crystal	space group	system	method	remark	result	measured
rhombohedral BiCaBaBr	R-3m	-	SevenNet-0 (machine-learned potential)	-	bulk modulus B 27 GPa	-
rhombohedral AlCoSc$_2$O$_6$	R3	-	AM05	-	calculated electronic band gap 0.99 eV	-
cubic potassium metatantalate	Fd-3m	-	r2SCAN	-	electron effective mass m* 0.68 m_e	KTaO3 (perovskite, Pm-3m): electron mass = 0.8 m_e (density-of-states, Seebeck coefficient)
rhombohedral GaCu$_2$Ca	R-3m	-	PBEsol	-	cell volume per atom 18.5 A^3/atom	-
Ca2Ni4AgSn3	P-4m2	-	r2SCAN	-	cell volume per atom 19.3 A^3/atom	-
hexagonal Nb$_5$Ge	P-62m	-	OFR2	-	calculated electronic band gap 0.00 eV	-
trigonal CuLiNaF$_6$	P-31c	-	PBEsol	-	mass density 3.167 g/cm³; average nearest-neighbor distance ⟨d$_{NN}$⟩ 1.907 angstrom; a 5.043 angstrom; cell length c 9.876 angstrom	-
tetragonal HfTi$_2$SrO$_6$	P4/mmm	at 4 gigapascals	PBEsol	-	DOS near E$_F$ (about ±0.2 eV) 0.446 states/eV per atom	-
orthorhombic FeMnSr$_3$O$_7$	Cmcm	-	PBEsol	not the ground state	total magnetic moment per atom 0.55 μB per atom	-
C6H22Br4N2Sn	P-1	at 4 GPa	PET-MAD-S 1.6+D3(BJ) (machine-learned potential)	without LO-TO splitting	top zone-centre optical mode 3290 cm⁻¹	-
AlTi$_2$N MAX phase	-	-	r²SCAN+rVV10	-	DOS near E$_F$ (about ±0.2 eV) 0.441 states/eV per atom	-
hexagonal Sc$_4$GaC$_2$Bi	P-6m2	-	r2SCAN	-	mass density 5.559 g/cm³; average nearest-neighbor distance ⟨d$_{NN}$⟩ 2.491 angstrom; a 3.384 angstrom; cell length c 14.53 angstrom; average Bi-site bond length (12 nearest neighbors) 3.304 angstrom	-
orthorhombic Ag$_2$BaSiSe$_2$Te$_2$	Fmm2	+3% uniaxial strain parallel to [001]	PBEsol0	-	calculated electronic band gap 1.97 eV	-
MnCo3Pd2Ni2	P-4m2	-	vdW-DF-cx	-	total magnetic moment per atom 1.33 μB per atom	-
monoclinic ZrWSiGe$_3$	C2	-	r2SCAN	-	average Zr-site bond length (14 nearest neighbors) 2.984 angstrom	-
triclinic TiAg$_2$K$_2$S$_4$	P1	-	MACE-MPA-0 (machine-learned potential)	-	bulk modulus B 14 GPa	-
tetragonal In$_2$Ir$_2$Rh$_4$BC	I4/mmm	-	PBEsol	-	ΔH$_f$ -0.18 eV/atom	-
trigonal Nb$_3$S$_2$Te$_4$	P3m1	at 4.5 gigapascals	rev-vdW-DF2	-	DOS near E$_F$ (about ±0.2 eV) 1.052 states/eV per atom	-
orthorhombic Pd$_2$La$_3$Ge$_2$	Immm	-	PBEsol	-	DOS near E$_F$ (about ±0.2 eV) 0.878 states/eV per atom	-
HgPbF6	R-3	-	evGW@r²SCAN	-	calculated electronic band gap 4.69 eV	-
rhombohedral CoAuO$_2$	R-3m	-	PET-OMat-S (machine-learned potential)	-	cell volume per atom 11.2 A^3/atom	-
Ag3Rh3Ir6Al4	Cm	on the lattice of Ag3Rh3Co6Al4	HSE06	-	calculated electronic band gap 0.00 eV	-
rhombohedral PtSrCl$_6$	R-3m	cell parameters taken from SrPtBr$_6$	HSE06+D3	doubtful	electron effective mass m* 0.69 m_e	-
orthorhombic Mn$_4$TiTaB$_2$	Amm2	+2.4% axial strain along [100] at fixed cross-section	SOGGA	-	total magnetic moment per atom 0.16 μB per atom	-
orthorhombic Al$_2$CuNi	Imm2	-	r2SCAN	-	longest Al–X distance (X = first-shell neighbor) 2.746 angstrom	-
monoclinic C$_2$Br$_3$N	P2$_1$/c	at 1.5 gigapascals	r²SCAN+D3(BJ)+SOC	-	calculated electronic band gap 3.35 eV	-
CuNb13O33	C2/m	+4.5% biaxial strain in the (100) plane, other dimensions held	HSE06	-	average nearest-neighbor distance ⟨d$_{NN}$⟩ 1.871 angstrom; smallest first-neighbour distance of copper 1.862 angstrom; longest Cu–X distance (X = first-shell neighbor) 1.862 angstrom	-
hexagonal SnSc$_3$O$_2$	P6$_3$/mmc	sheared by +2.25% between the [0001] and [1-100] axes	HSE06	-	DOS near E$_F$ (about ±0.4 eV) 0.362 states/eV per atom; strain energy 1.893 meV/atom; σ$_{shear}$ 1.889 GPa	-
orthorhombic HgCaBaAs$_2$	Cmc2$_1$	-	HSEsol	-	calculated E$_g$ (direct) 0.749 eV	-
tetragonal Li$_2$RbTlTe$_2$	P4mm	-	PBEsol	without LO-TO splitting	top zone-centre optical mode 323 cm⁻¹	-
monoclinic NiIr$_5$Si$_6$	C2/m	-	PBEsol	-	calculated electronic band gap 0.00 eV	-
hexagonal Cr<sub>2</sub>MoVN<sub>4</sub>	P-6m2, no. 187	-0.75% biaxial strain in the (0001) plane	r2SCAN	-	strain component in the direction normal to (0001) 0.358 %	-